Computed values

Calculations on butanal adsorbed on bare Ru(0001) (molecularly adsorbed at 0.99 per nm²) with r2SCAN+rVV10 yield a shortest bond from adsorbate O to surface Ru of 2.12 Å, a shortest bond from adsorbate C to surface Ru of 2.16 Å, a shortest bond from adsorbate H to surface Ru of 1.82 Å, a largest change in C-O bond length on adsorption of 0.146 Å, a largest change in C-H bond length on adsorption of 0.092 Å and a largest change in C-C bond length on adsorption of 0.017 Å.
Calculations on CF3COOH on clean RuAl(110) (molecularly adsorbed at 1.00 per nm²) with r2SCAN+rVV10 yield a shortest bond from adsorbate O to surface Ru of 2.23 Å, a shortest bond from adsorbate C to surface Ru of 2.05 Å, a shortest bond from adsorbate O to surface Al of 1.93 Å, a largest change in C-O bond length on adsorption of 0.167 Å, a largest change in C-C bond length on adsorption of -0.021 Å and a largest change in C-F bond length on adsorption of 0.018 Å.